tetragonal ordered Hf0.25Zr0.5Ti0.25O2 in I-42m, tetragonal (ε = +3% along [100], all other strain components zero) was studied in r2SCAN, where its mean distance to the nearest neighbour equals 1.993 Å, its shortest distance from Zr to its first shell of neighbours equals 2.066 Å and its longest distance from Zr to its first shell of neighbours equals 2.083 Å.

Within PBE, a sheet of Sb2Te3 (+1% biaxial strain in its plane) is found to have a mean distance to the nearest neighbour of 3.057 Å, a height between the outermost atoms of 7.330 Å, a shortest distance from Sb to its first shell of neighbours of 3.023 Å and a longest distance from Sb to its first shell of neighbours of 3.194 Å.

Within PBEsol, HfTiN2 in P4/mmm (on the lattice of HfZrN2) is found to have a mean distance to the nearest neighbour of 2.261 Å and a mean distance from the Ti site to its 6 nearest neighbours of 2.262 Å.

A 2D form of ordered WS1.5Se0.5 was studied in PBEsol, where its mean distance to the nearest neighbour equals 2.418 Å, its height between the outermost atoms equals 3.291 Å, its lattice constant a equals 3.177 Å, its lattice constant b equals 5.497 Å and its mean distance from the W site to its 6 nearest neighbours equals 2.431 Å.

Within r2SCAN, tetragonal Ni4CoSi10 in I4/m, tetragonal (+1.5% shear deformation between [001] and [100]) is found to have a mean distance to the nearest neighbour of 2.303 Å, a shortest distance from Si to its first shell of neighbours of 2.296 Å and a longest distance from Si to its first shell of neighbours of 2.333 Å.

Within PBE, a sheet of Sb2SeTe2 (+0.5% biaxial strain in its plane) is found to have a mean distance to the nearest neighbour of 2.980 Å, a height between the outermost atoms of 7.250 Å, a shortest distance from Te to its first shell of neighbours of 3.012 Å and a longest distance from Te to its first shell of neighbours of 3.187 Å.

A sheet of WMoSe4 (+2% biaxial strain in its plane) was studied in r2SCAN, where its mean distance to the nearest neighbour equals 2.545 Å, its height between the outermost atoms equals 3.276 Å, its shortest distance from Mo to its first shell of neighbours equals 2.549 Å and its longest distance from Mo to its first shell of neighbours equals 2.556 Å.

Within PBEsol, hexagonal Sn2Cu3Ni3 in P-6m2, hexagonal (+1.5% shear deformation between [11-20] and [1-100]) is found to have a mean distance to the nearest neighbour of 2.558 Å, a shortest distance from Sn to its first shell of neighbours of 2.638 Å and a longest distance from Sn to its first shell of neighbours of 2.692 Å.

Mg2ZrHfS6 in R3 (on the lattice of Mg2ZrTiS6) was studied in PBE, where its mean distance to the nearest neighbour equals 2.506 Å and its mean distance from the Hf site to its 6 nearest neighbours equals 2.531 Å.

hexagonal TlSe in P63/mmc, hexagonal ((0001)-plane biaxial strain: +1%, cell clamped out of plane) was studied in r2SCAN, where its mean distance to the nearest neighbour equals 2.924 Å, its shortest distance from Se to its first shell of neighbours equals 2.924 Å and its longest distance from Se to its first shell of neighbours equals 2.989 Å.

trigonal SnSrO3 in P3m1, trigonal (cell parameters taken from SrCeO3) was studied in PBE, where its mean distance to the nearest neighbour equals 2.272 Å and its mean distance from the Sn site to its 7 nearest neighbours equals 2.366 Å.

CuAsSe2 in R3m (on the lattice of CuPSe2) was studied in PBE, where its mean distance to the nearest neighbour equals 2.412 Å and its mean distance from the As site to its 4 nearest neighbours equals 2.481 Å.

Within PBEsol, cubic Ta3Si in Pm-3n, cubic (cell parameters taken from Mo3Si) is found to have a mean distance to the nearest neighbour of 2.502 Å and a mean distance from the Ta site to its 14 nearest neighbours of 2.824 Å.

trigonal Li4CSe6O in P31m, trigonal (cell parameters taken from Li4CS6O) was studied in PBE, where its mean distance to the nearest neighbour equals 2.123 Å and its mean distance from the Se site to its first shell of neighbours equals 1.918 Å.

A sheet of WMoO6 (-2.4% biaxial strain in its plane) was studied in PBE, where its mean distance to the nearest neighbour equals 1.789 Å, its height between the outermost atoms equals 6.748 Å and its longest distance from W to its first shell of neighbours equals 1.914 Å.

cubic Cd4TeO7 in F-43m, cubic was studied in LDA (remark: doubtful), where its mean distance to the nearest neighbour equals 1.982 Å and its lattice constant a equals 9.066 Å.

PtNiGeSi in P21/m (on the lattice of PtPdGeSi) was studied in PBEsol, where its mean distance to the nearest neighbour equals 2.410 Å and its mean distance from the Ni site to its 10 nearest neighbours equals 2.689 Å.

A sheet of MnFeP2O6 was studied in PBEsol, where its mean distance to the nearest neighbour equals 1.682 Å, its height between the outermost atoms equals 2.678 Å, its lattice constant a equals 5.006 Å and its mean distance from the O site to its first shell of neighbours equals 1.552 Å.

trigonal ordered Sn0.5Si0.5C in P3m1, trigonal ((0001)-plane biaxial strain: -2.25%, cell clamped out of plane) was studied in PBEsol, where its mean distance to the nearest neighbour equals 1.929 Å, its shortest distance from Sn to its first shell of neighbours equals 2.069 Å and its longest distance from Sn to its first shell of neighbours equals 2.177 Å.

ScHg2SbO6 in Fm-3m (on the lattice of ScCd2SbO6) was studied in PBE, where its mean distance to the nearest neighbour equals 2.152 Å and its mean distance from the Hg site to its 12 nearest neighbours equals 2.844 Å.

Within PBE+D3(BJ), rhombohedral ordered AlTe0.5Se0.5 in R3m, rhombohedral (cell parameters taken from Ga2TeSe) is found to have a mean distance to the nearest neighbour of 2.550 Å and a mean distance from the Al site to its 4 nearest neighbours of 2.566 Å.

Within PBE, Mg2Hg2SeTe3 in Pmm2 (on the lattice of Cd2Hg2SeTe3) is found to have a mean distance to the nearest neighbour of 2.781 Å and a mean distance from the Mg site to its 4 nearest neighbours of 2.800 Å.

hexagonal V3Ga3N8 in P-6, hexagonal ((0001)-plane biaxial strain: +2%, cell clamped out of plane) was studied in PBEsol, where its mean distance to the nearest neighbour equals 1.807 Å, its shortest distance from Ga to its first shell of neighbours equals 1.858 Å and its longest distance from Ga to its first shell of neighbours equals 2.029 Å.

NbW3S8 in P-6m2 (+2.4% biaxial strain in the (0001) plane, other dimensions held) was studied in PBE+D3(BJ), where its mean distance to the nearest neighbour equals 2.438 Å, its shortest distance from Nb to its first shell of neighbours equals 2.458 Å and its longest distance from Nb to its first shell of neighbours equals 2.458 Å.

Within PBEsol, rhombohedral ordered Ga0.5Al0.5As0.5Sb0.5 in R3m, rhombohedral (+6.75% shear deformation between [0001] and [1-100]) is found to have a mean distance to the nearest neighbour of 2.511 Å, a shortest distance from Sb to its first shell of neighbours of 2.601 Å and a longest distance from Sb to its first shell of neighbours of 2.647 Å.

Within PBEsol, trigonal Ni5CoO6 in P-3m1, trigonal ((0001)-plane biaxial strain: +2.4%, cell clamped out of plane) is found to have a mean distance to the nearest neighbour of 2.094 Å, a shortest distance from Co to its first shell of neighbours of 2.126 Å and a longest distance from Co to its first shell of neighbours of 2.126 Å.

Within r2SCAN, orthorhombic In12CuAg2Au in Pmm2, orthorhombic ((100)-plane biaxial strain: +1.6%, cell clamped out of plane) is found to have a mean distance to the nearest neighbour of 2.810 Å, a shortest distance from Au to its first shell of neighbours of 2.807 Å and a longest distance from Au to its first shell of neighbours of 3.007 Å.

Within PBEsol, orthorhombic HfCe2O6 in Immm, orthorhombic (ε = +3% along [100], all other strain components zero) is found to have a mean distance to the nearest neighbour of 2.235 Å, a shortest distance from O to its first shell of neighbours of 2.184 Å and a longest distance from O to its first shell of neighbours of 2.820 Å.

A 2D form of WNbS4 (biaxially strained in plane by +3%) was studied in PBE, where its mean distance to the nearest neighbour equals 2.451 Å, its height between the outermost atoms equals 3.069 Å, its shortest distance from Nb to its first shell of neighbours equals 2.484 Å and its longest distance from Nb to its first shell of neighbours equals 2.522 Å.

monoclinic AlGa2In3N6 in Cm, monoclinic (+2.4% shear deformation between [001] and [010]) was studied in PBE, where its mean distance to the nearest neighbour equals 2.012 Å, its shortest distance from Al to its first shell of neighbours equals 1.920 Å and its longest distance from Al to its first shell of neighbours equals 1.990 Å.

Within PBEsol, rhombohedral Au3SbS3 in R3c, rhombohedral (cell parameters taken from Ag3SbS3) is found to have a mean distance to the nearest neighbour of 2.348 Å and a mean distance from the Au site to its 3 nearest neighbours of 2.556 Å.

Within PBE, a sheet of MoSnS4 is found to have a mean distance to the nearest neighbour of 2.452 Å, a height between the outermost atoms of 2.865 Å, a lattice constant a of 3.472 Å, a lattice constant b of 6.509 Å and a mean distance from the Mo site to its 6 nearest neighbours of 2.436 Å.